{"compound": "adsorbate-free Au(111) surface", "system": "ordered monolayer of the thiol C18H38S (R-SH → RS* + ½ H2, R = octadecyl)", "method": "r²SCAN+rVV10 on rev-vdW-DF2 geometries", "remark": "not checked against measurements; without the metal adatoms that real thiolates bind; without the herringbone reconstruction; a small difference, which magnifies errors", "grafting energy per additional molecule between grafting densities of 3.92 and 4.58 nm⁻² (negative = favourable) [eV]": -1.8, "grafting energy per additional molecule between grafting densities of 4.58 and 5.49 nm⁻² (negative = favourable) [eV]": -1.4}
{"compound": "hydroxylated monoclinic ZrO2(-111), with 4.5 bridging OH per nm²", "system": "inhibitor layer of butanethiol (bound by BuSH + OH* → C4H9S* + H2O), 1.33 nm² cell", "method": "optB88-vdW//r²SCAN+rVV10", "remark": "r2SCAN+rVV10 missed its lab check on layers' densities and losses", "reaction energy per additional molecule on increasing the coverage from 0 to 0.8 nm⁻² [eV]": -0.41, "reaction energy per additional molecule on increasing the coverage from 0.8 to 1.5 nm⁻² [eV]": -0.41, "reaction energy per additional molecule on increasing the coverage from 1.5 to 2.3 nm⁻² [eV]": -0.46, "reaction energy per additional molecule on increasing the coverage from 2.3 to 3 nm⁻² [eV]": -0.07, "reaction energy per additional molecule on increasing the coverage from 3 to 3.8 nm⁻² [eV]": 0.17}